Simulation summary

ilmenite-type ZnMnO$_3$, double counting: following, kelvin: 600 by PBEsol+DMFT at 600 K, paramagnetic -> DMFT band gap in the paramagnetic phase 2.4 eV, largest PM-state long-lived site magnetic moment along one axis calculated with DMFT 3.0 μB, largest instantaneous local magnetic moment along one axis from DMFT 3.16 μB
orthorhombic La$_2$MnO$_4$ [Cmce], double counting: following, kelvin: 600 by PBEsol+DMFT at 600 K, paramagnetic -> DMFT band gap in the paramagnetic phase 1.7 eV, largest PM-state long-lived site magnetic moment along one axis calculated with DMFT 4.8 μB, largest instantaneous local magnetic moment along one axis from DMFT 4.79 μB
tetragonal CrO [P4$_2$/mmc], double counting: following, kelvin: 600 by PBEsol+DMFT at 600 K, paramagnetic -> DMFT band gap in the paramagnetic phase 1.3 eV, largest PM-state long-lived site magnetic moment along one axis calculated with DMFT 3.8 μB, largest instantaneous local magnetic moment along one axis from DMFT 3.87 μB
monoclinic Na$_2$MnO$_3$ [C2/m], double counting: following, kelvin: 600 by PBEsol+DMFT at 600 K, paramagnetic -> DMFT band gap in the paramagnetic phase 2.2 eV, largest PM-state long-lived site magnetic moment along one axis calculated with DMFT 3.0 μB, largest instantaneous local magnetic moment along one axis from DMFT 3.19 μB